First-principles data

We ran r2SCAN+SOC on scheelite LaNbO4 (+3% uniaxial strain along [001]) and found that its strain energy per atom is 4.969 meV/atom and its axial stress under uniaxial loading (tensile positive) is 3.699 GPa.
When orthorhombic BaMg2SeS2 in Immm, #71 (+3% uniaxial strain along [001], other dimensions held) is calculated with optB88-vdW, the strain energy per atom is 7.236 meV/atom and the axial stress under uniaxial loading (tensile positive) is 2.608 GPa.
We ran LDA on trigonal AsSeCl in P3m1, #156 (-1.5% biaxial strain in the (0001) plane) and found that its strain energy per atom is 3.675 meV/atom and its direction-averaged in-plane stress σip (positive for tension) is -1.721 GPa.
When monoclinic ordered In0.5Ga0.5S0.5Te0.5 in Pm, #6 (+1% biaxial strain in the (001) plane) is calculated with LDA, the strain energy per atom is 0.781 meV/atom and the direction-averaged in-plane stress σip (positive for tension) is 0.488 GPa.
When rhombohedral TaMo6 intermetallic in R-3m, #166 (+2% biaxial strain in the (0001) plane, other dimensions held) is calculated with MACE-MPA-0 (machine-learned potential), the strain energy per atom is 24.98 meV/atom and the direction-averaged in-plane stress σip (positive for tension) is 11.81 GPa.
When body-centered tetragonal In (+2% uniaxial strain along [001]) is calculated with BLYP (remark: doubtful), the strain energy per atom is 0.465 meV/atom and the axial stress under uniaxial loading (tensile positive) is 0.103 GPa.
We ran PBEsol on GaAl5N6 in P3m1 (-1% uniaxial strain along [0001]) and found that its strain energy per atom is 1.389 meV/atom and its axial stress under uniaxial loading (tensile positive) is -4.093 GPa.
We ran r2SCAN on monoclinic cesium gold copper arsenide (Cs4AuCuAs2) in C2/m, #12 (-1.5% uniaxial strain along [100]) and found that its strain energy per atom is 0.439 meV/atom and its axial stress under uniaxial loading (tensile positive) is -0.260 GPa.
We ran r2SCAN+D3(BJ) on trigonal zirconium titanium tin sulfide (ZrTiSnS6) in P3m1, #156 (+2% uniaxial strain along [11-20]) and found that its strain energy per atom is 3.489 meV/atom and its axial stress under uniaxial loading (tensile positive) is 2.536 GPa.
We ran PBEsol+D3 on rhombohedral ordered Mg0.4Zn0.6S in R3m, #160 (+2.25% shear strain between [1-100] and [11-20]) and found that its strain energy per atom is 0.829 meV/atom and its τ is 0.574 GPa.
We ran r2SCAN+D3(BJ) on trigonal mercury oxide (HgO) in P3_221, #154 (+0.8% uniaxial strain along [0001]) and found that its strain energy per atom is 0.165 meV/atom and its axial stress under uniaxial loading (tensile positive) is 0.418 GPa.
When Rb2HfIBr5 in I4mm (+0.75% shear strain between [110] and [001]) is calculated with r2SCAN, the strain energy per atom is 0.052 meV/atom and the τ is 0.062 GPa.
When monoclinic tungsten aluminum oxide (WAlO4) in C2/m, #12 (-0.5% biaxial strain in the (010) plane) is calculated with PBEsol, the strain energy per atom is 0.771 meV/atom and the direction-averaged in-plane stress σip (positive for tension) is -2.506 GPa.
We ran MACE-MPA-0 (machine-learned potential) on tetragonal YCoAl5 intermetallic in P4/mmm, #123 (+3% uniaxial strain along [100]) and found that its strain energy per atom is 8.517 meV/atom and its axial stress under uniaxial loading (tensile positive) is 5.235 GPa.
When NaIn2I3 in Immm (-3% biaxial strain in the (010) plane) is calculated with PBEsol, the strain energy per atom is 11.66 meV/atom and the direction-averaged in-plane stress σip (positive for tension) is -1.778 GPa.
When tetragonal Cd2SiS4 in I-42m, #121 (+3% uniaxial strain along [100]) is calculated with r2SCAN, the strain energy per atom is 2.103 meV/atom and the axial stress under uniaxial loading (tensile positive) is 0.939 GPa.
We ran vdW-DF2 on CaAgRhH6 in F-43m (+0.75% uniaxial strain along [001]) and found that its strain energy per atom is 0.066 meV/atom and its axial stress under uniaxial loading (tensile positive) is 0.430 GPa.
When rutile TiO2 (+3.6% shear strain between [110] and [001]) is calculated with GFN1-xTB (tight binding), the strain energy per atom is 3.850 meV/atom and the τ is 3.704 GPa.
We ran PET-OMat-S (machine-learned potential) on NaSbSe2 in R-3m (+1.5% biaxial strain in the (11-20) plane, other dimensions held) and found that its strain energy per atom is 2.928 meV/atom and its direction-averaged in-plane stress σip (positive for tension) is 1.136 GPa.
When tetragonal Ba2Ag2SeTeF2 in P4mm, #99 (-1.5% biaxial strain in the (100) plane) is calculated with r2SCAN+D3(BJ)-ATM, the strain energy per atom is 3.142 meV/atom and the direction-averaged in-plane stress σip (positive for tension) is -1.461 GPa.
We ran HSE06 on rhombohedral ordered HgSe0.4Te0.6 in R3m, #160 (+1.5% uniaxial strain along [1-100], other dimensions held) and found that its strain energy per atom is 1.549 meV/atom and its axial stress under uniaxial loading (tensile positive) is 1.008 GPa.
When tetragonal ordered Si1.5Ge0.5C in I-4m2, #119 (+3% biaxial strain in the (100) plane) is calculated with r2SCAN (remark: doubtful), the strain energy per atom is 20.56 meV/atom.
We ran AM05 on monoclinic ordered Hg0.25Zn0.5Cd0.25S0.25Se0.75 in Cm, #8 (+1.5% biaxial strain in the (001) plane) and found that its strain energy per atom is 2.526 meV/atom and its direction-averaged in-plane stress σip (positive for tension) is 1.123 GPa.
When monoclinic ordered Ta0.25Nb0.75As0.5P0.5 in Cm, #8 (-2.4% biaxial strain in the (001) plane) is calculated with PBEsol, the strain energy per atom is 17.92 meV/atom and the direction-averaged in-plane stress σip (positive for tension) is -7.573 GPa.
We ran PET-OMat-S (machine-learned potential) on rhombohedral KAlSbH in R3m, #160 (+2% biaxial strain in the (0001) plane) and found that its strain energy per atom is 4.771 meV/atom and its direction-averaged in-plane stress σip (positive for tension) is 1.391 GPa.
We ran SCAN on trigonal barium calcium phosphide (BaCa2P2) in P-3m1, #164 (-1.5% uniaxial strain along [11-20]) and found that its strain energy per atom is 1.233 meV/atom and its axial stress under uniaxial loading (tensile positive) is -0.876 GPa.
We ran PBEsol on TaRuSb in F-43m (+2.4% uniaxial strain along [001]) and found that its strain energy per atom is 6.329 meV/atom and its axial stress under uniaxial loading (tensile positive) is 4.479 GPa.
We ran EAM (force field) on monoclinic Au3Ag2 intermetallic in C2/m, #12 (+1.2% biaxial strain in the (001) plane) and found that its strain energy per atom is 1.683 meV/atom and its direction-averaged in-plane stress σip (positive for tension) is 1.279 GPa.
We ran PBEsol on Sc2InGaN4 in P2/m (+2.4% biaxial strain in the (001) plane) and found that its strain energy per atom is 16.84 meV/atom and its direction-averaged in-plane stress σip (positive for tension) is 10.09 GPa.
When tetragonal rubidium sodium indium fluoride (Rb2NaInF6) in I4/m, #87 (+2.4% biaxial strain in the (110) plane) is calculated with PET-MAD-S 1.6 (machine-learned potential) (remark: doubtful), the strain energy per atom is 4.955 meV/atom and the direction-averaged in-plane stress σip (positive for tension) is 1.903 GPa.
When ottemannite Sn2S3 (-0.5% biaxial strain in the (001) plane) is calculated with r2SCAN+rVV10, the strain energy per atom is 0.274 meV/atom and the direction-averaged in-plane stress σip (positive for tension) is -0.371 GPa.
When Mg3ZnSi2O8 in Cm (+2% uniaxial strain along [001]) is calculated with r2SCAN, the strain energy per atom is 3.281 meV/atom and the axial stress under uniaxial loading (tensile positive) is 5.936 GPa.